First-principles data

Compound  System  Theory  Remark  Result
Ge(111) covered by 1 ML F (one per top Ge atom)  etch step (*Ge)2GeF2 + Cl(g) → (*Ge)GeClF2 + *Ge• (Cl• breaking the Ge-Ge back bond; once the site has reacted with 1 F2), 1.25 nm² supercell  r²SCAN+rVV10  this method missed its lab check on barriers; an adsorbed atom starts beneath the surface; no saddle was found; semilocal DFT tends to lower or remove radicals' barriers; the path was followed in a higher electronic state  activation barrier relative to the initial state 0.00 eV
reaction of RuCl4 with SiH2Cl2 to form Ru(SiHCl2)Cl3 and HCl in the gas phase  -  PW6B95-D3(BJ)//ωB97X-D3(BJ)  not checked against measurements; a ground state's spin is unsure; part of the path wasn't followed, so the barrier may be higher  H(TS) − H(separated reactants) at 298 K on the singlet (S = 0) surface 75.9 kJ/mol
amorphous In-Ga-Zn-O (In:Ga:Zn = 2:1:2)  O atom (bonded to 1 In, 1 Ga and 1 Zn; 2.61 Å from the defect) at interstitial H (charge -1; as H on metal; nearest metals In at 1.8 Å, Zn at 1.9 Å, Ga at 2.7 Å, Zn at 2.8 Å and In at 3.6 Å)  r²SCAN  such values missed their lab check; a learned potential made the glass; usually not the lowest form at this charge; includes a lasting rearrangement of the glass  electric quadrupole coupling constant C_Q of the O-17 nucleus 6.10 MHz; EFG asymmetry parameter η 0.32
β-Si$_3$N$_4$(0001) with NH$_2$ and NH coverages of 6.0 and 6.0 nm⁻²  etch step (*N)SnF3 + HF(g) → *NH + SnF4(g) (HF breaking the last Sn-N back bond; once the site has reacted with 2 HF; Sn in place of the reacting Si atom; the site also has a dative bond to *NH; the site also has a dative bond to *NH2), cell area 1.50 nm²  transition-state theory on RPBE//r²SCAN+rVV10  r2SCAN+rVV10 missed its lab check on barriers  log10 k (k in s⁻¹, reaction from the adsorbed state, 25 °C) -10.2; log10 k (k in s⁻¹, reaction from the adsorbed state, 250 °C) -0.4; log10 k (k in s⁻¹, reaction from the adsorbed state, 600 °C) 4.9
indium gallium oxide (amorphous, 1 In per 5 Ga)  Ga atom (neighbours O at 1.85, 1.85 and 1.85 Å; nearest metal Ga at 2.78 Å; 1.99 Å from the defect) with the most spin in its sphere at an O vacancy (charge +1; the missing O was bonded to 3 Ga; nearest metals Ga at 1.9 Å, Ga at 2.0 Å, Ga at 2.4 Å, Ga at 2.9 Å and In at 3.7 Å)  LAK on r²SCAN geometries  not checked against measurements; a learned potential made the glass; the isotropic part lacks core polarization; this form is never the stable one in HSE06  isotropic hyperfine parameter for ⁶⁹Ga 1299 MHz; ⁶⁹Ga principal HFCC (smallest in magnitude) 1239 MHz; intermediate-magnitude principal value of the ⁶⁹Ga hyperfine tensor 1242 MHz; ⁶⁹Ga hyperfine tensor eigenvalue of greatest magnitude 1414 MHz
the reaction Al(C2H5)* → Al* + C2H5* on Al-terminated NiAl(100)  -  rev-vdW-DF2  the barrier may be too low, as DFT didn't follow the whole path  d(Al–C) at the transition state for the bond being cleaved 2.70 angstrom; magnitude of the TS imaginary frequency with the slab atoms held fixed 8 cm^-1; Q$_{ads}$^TS (Bader, net) -0.67 e; zero-point energy correction to the forward activation energy -0.05 eV
unsupported (010) nanosheet comprising 2 cationic layers of orthorhombic Pca21-HfO$_2$  polar axis ∥ c, double-sided H$_2$O adsorption at 2 per 26 Å² per face  one-shot HSE06 on r²SCAN+rVV10 orbitals and geometries  the same calculation in r2SCAN+rVV10 missed its lab check  specific surface energy (mean of both faces, relative to the crystal and free H2O at 0 K) -0.05 J m⁻²
surface reaction SiCl$_2$F_ads → SiClF_ads + Cl_ads on Ti$_5$Si$_3$(0001), Si/Ti termination  -  optB88-vdW//rev-vdW-DF2  not checked against measurements; the program warned about an electronic state  reaction energy for separately adsorbed reactants and products -1.39 eV
single-layer α-In$_2$Se$_3$-structured Al$_2$SSe$_2$ with atomic planes Se/Al/S/Al/Se from the bottom up  coherent polarization reversal at fixed lattice  LDA  not checked against measurements  polarisation reversal barrier 122.72 meV per 5-atom cell
oxidation of the Si-Si linkage in SiH(SiH$_3$)$_2$-SiH$_3$ (a molecular model of silicon) in aqueous media with H$_2$O$_2$ as the oxidant  reactants plus 4 explicit H2O, etchant conc. 1 M, multistep oxidative route  B3LYP-D4/C-PCM  this method missed its lab check  Gibbs free energy rise ΔG (25 °C, between the two barrier-defining points of ωB97M-V) 128.7 kJ/mol
reaction of adsorbed Al(C$_2$H$_5$)$_3$ with adsorbed ZrCl$_4$ to adsorbed Al(C$_2$H$_5$)$_3$Cl and adsorbed ZrCl$_3$ on Al-terminated D0₂₃-ZrAl$_3$(110)  -  harmonic transition-state theory on r²SCAN+rVV10//rev-vdW-DF2  the same calculation in rev-vdW-DF2 missed its lab check on barriers; further bonds break past the saddle  log10 of the forward rate constant in site⁻¹ s⁻¹ at 200 °C and unit coverages -4.3; log10 of the forward rate constant in site⁻¹ s⁻¹ at 300 °C and unit coverages -1.2; log10 of the forward rate constant in site⁻¹ s⁻¹ at 400 °C and unit coverages 0.9; log10 of the reverse rate constant in s⁻¹ at 300 °C, per site at unit coverages 7.0
amorphous Ga2O3  Ga atom (bonded to 5 O; 3.71 Å from the defect) at interstitial H (charge -1; as H on metal; nearest metals Ga at 1.6 Å, Ga at 1.8 Å, Ga at 2.8 Å, Ga at 2.8 Å and Ga at 3.0 Å)  HSE06 on r²SCAN geometries  such values missed their lab check; a learned potential made the glass; usually not the lowest form at this charge; includes a lasting rearrangement of the glass  ⁷¹Ga quadrupole coupling constant (C_Q) -18.9 MHz